First-principles data

DFT-PBEsol predicts that MgSnN2 (magnesium tin nitride) (P3m1, No. 156) (at 4 GPa) has a cell length a of 3.389 Å, a cell length c of 5.476 Å, a ρ_calc of 5.215 g/cc, an avg. NN distance rNN of 2.029 Å, a smallest first-neighbour distance of magnesium of 2.040 Å and a maximum first-shell Mg–neighbour separation r_max of 2.108 Å.
Measurements on unstrained MgO (periclase, Fm-3m) find a static permittivity of 9.7 (at 1 MHz). DFT-PBE predicts that MgO (magnesium oxide) (+1.6% biaxial strain in the (111) plane, other dimensions held) has a static dielectric constant ε0 of 11.9.
PBE+U predicts that NaV7O12 (R-3, No. 148) has a cell length a of 10.95 Å and a cell length c of 6.098 Å.
DFT-r2SCAN predicts that WMoS3Se (P3m1) (remark: doubtful: it includes the strain energy of another functional's geometry) has a formation energy per atom of -0.87 eV/atom.